Mn4PdNi5 (Pmmm, #47) | GGA-PBEsol | density 8.664 g/cm^3 | mean NN distance 2.461 Å | a-axis length 2.805 Å | unit-cell parameter b 3.055 Å | length of lattice vector c 13.86 Å | average distance from Mn to its 12 nearest neighbors 2.579 Å
LiAlSnSe4 (Imma) | r²SCAN | density 4.806 g/cm^3 | mean NN distance 2.548 Å | a-axis length 7.587 Å | unit-cell parameter b 7.866 Å | length of lattice vector c 10.85 Å | average distance from Li to its 4 nearest neighbors 2.515 Å
YAgSTe (P21) | r²SCAN | density 5.750 g/cm^3 | mean NN distance 2.700 Å | a-axis length 4.363 Å | unit-cell parameter b 6.867 Å | length of lattice vector c 6.876 Å | cell angle beta (conventional cell) 91.89 deg
Sr3Au6Zn3Al2Ga (F222, #22) | r²SCAN | density 9.085 g/cm^3 | mean NN distance 2.743 Å | a-axis length 6.161 Å | unit-cell parameter b 11.39 Å | length of lattice vector c 18.38 Å | average distance from Ga to its 4 nearest neighbors 2.633 Å
Ca2MgV2O8 (R-3m, #166) | HSE | density 3.413 g/cm^3 | mean NN distance 1.804 Å | a-axis length 5.597 Å | length of lattice vector c 17.99 Å | average distance from Ca to its 4 nearest neighbors 2.288 Å | average distance from Mg to its 4 nearest neighbors 2.286 Å
HfZr3Pt4Al2Bi2 (C2, #5) | r²SCAN | density 11.04 g/cm^3 | mean NN distance 2.673 Å | a-axis length 8.985 Å | unit-cell parameter b 12.68 Å | length of lattice vector c 6.350 Å | cell angle beta (conventional cell) 134.9 deg
Pt4Cu3AgBi8 (P-3m1, #164) | r²SCAN | density 12.47 g/cm^3 | mean NN distance 2.770 Å | a-axis length 8.841 Å | length of lattice vector c 5.413 Å | average distance from Ag to its 8 nearest neighbors 2.912 Å | average distance from Cu to its 8 nearest neighbors 2.861 Å
Cs4H2FBr (Pmmm) | HSE | density 3.579 g/cm^3 | mean NN distance 3.171 Å | a-axis length 4.552 Å | unit-cell parameter b 6.834 Å | length of lattice vector c 9.433 Å | average distance from H to its 6 nearest neighbors 3.328 Å
ScURe4 (P63mc) | GGA-PBEsol | density 16.35 g/cm^3 | mean NN distance 2.747 Å | a-axis length 5.294 Å | length of lattice vector c 8.599 Å | ⟨d_NN⟩ for U 3.028 Å | ⟨d_NN⟩ for Sc 3.080 Å
CsK3Ta3BiO12 (R-3m, #166) | r²SCAN | density 7.375 g/cm^3 | mean NN distance 2.169 Å | a-axis length 11.52 Å | length of lattice vector c 7.012 Å | average distance from K to its 12 nearest neighbors 2.862 Å | average distance from Cs to its 12 nearest neighbors 2.915 Å
Ag2BiSbO2S2 (Imma, #74) | HSE06+D3 | density 7.864 g/cm^3 | mean NN distance 2.443 Å | a-axis length 5.461 Å | unit-cell parameter b 5.487 Å | length of lattice vector c 18.11 Å | average distance from Bi to its 4 nearest neighbors 2.395 Å
CsRbNbCl4Br2 (I-4m2, #119) | r²SCAN | density 3.614 g/cm^3 | mean NN distance 2.734 Å | a-axis length 7.370 Å | length of lattice vector c 10.37 Å | average distance from Rb to its 12 nearest neighbors 3.682 Å | average distance from Cs to its 12 nearest neighbors 3.682 Å